4H-SiC in P63mc, Cl on C's site next to Sc on Si's site, 4H polytype, charge -1, spin 1/2, on the hexagonal site of C and the quasi-cubic site of Si, about C1 symmetry, nucleus: Sc with 3 C at 2.06 to 2.14 Å and 1 Cl at 2.33 Å, part of the defect, 3.7 Å from the atom with the most spin by PBEsol on HSE06 geometries (remark: transition-metal guests' couplings missed their lab check) → isotropic ⁴⁵Sc hyperfine coupling a 1.30 MHz, axial ⁴⁵Sc hyperfine coupling b (A∥ = a + 2b) 1.01 MHz
HfO2 in Pca21, Sc on Hf's site, charge +1, spin 1, about C1 symmetry, nucleus: Sc with 7 O at 2.08 to 2.28 Å, part of the defect, 2.15 Å from the atom with the most spin by HSE06 (remark: transition-metal guests' couplings missed their lab check; a lower, rearranged state exists; the electron may be partly the host's own) → isotropic ⁴⁵Sc hyperfine coupling a -11.8 MHz, axial ⁴⁵Sc hyperfine coupling b (A∥ = a + 2b) 0.38 MHz
ordered Hf0.5Zr0.5O2 in Pc, no. 7, complex formed by a substitutional scandium impurity at the hafnium site and a substitutional strontium impurity at the hafnium site, polar orthorhombic phase, Hf and Zr in alternate (001) planes, charge 0, spin 1/2, about C1 symmetry, nucleus: Sc with 7 O at 2.02 to 2.27 Å, part of the defect, 3.75 Å from the atom with the most spin by DD-PBE0 on HSE06 geometries (remark: transition-metal guests' couplings missed their lab check; a lower, rearranged state exists) → isotropic ⁴⁵Sc hyperfine coupling a -0.03 MHz, axial ⁴⁵Sc hyperfine coupling b (A∥ = a + 2b) 0.26 MHz